Calculated properties

Crystal; Space group; Case; Method; Remark; E_site at d = 1.1 Å from the fault center (hexagonal layer) [eV]; Segregation energy in a cubic-stacked layer 3.2 Å from the fault centre [eV]; Segregation energy in a cubic-stacked layer 5.4 Å from the fault centre [eV]; Segregation energy in a cubic-stacked layer 9.8 Å from the fault centre [eV]
Ru; Fm-3m; P on Ru's site at the intrinsic stacking fault on (111), relative to its site in the bulk; r²SCAN (VASP); "not checked against measurements; the reference site may not be converged"; 0.347; 0.150; -0.022; -0.037